First-principles data

ScAl3N4 (space group Cm), interstitial Cu by r²SCAN, against HSE06's band edges => defect's donor level, below the conduction-band bottom 1.13 eV, defect's deepest level, from the nearer band edge 1.13 eV
M'-LuTaO4 (space group P2/c), Mo on Ta's site by r²SCAN, against HSE06's band edges => defect's donor level, below the conduction-band bottom 2.58 eV, defect's acceptor level, above the valence-band top 4.10 eV, defect's deepest level, from the nearer band edge 2.58 eV
2H-SiC (space group P63mc), interstitial Co by r²SCAN, against HSE06's band edges => defect's donor level, below the conduction-band bottom 1.04 eV, defect's acceptor level, above the valence-band top 2.27 eV, defect's deepest level, from the nearer band edge 1.04 eV
monoclinic Sr₂Sc₂O₅ (space group C2/m), point defect Sn(Sc) by r²SCAN, against HSE06's band edges => defect's donor level, below the conduction-band bottom 1.60 eV, defect's acceptor level, above the valence-band top 3.66 eV, defect's deepest level, from the nearer band edge 1.60 eV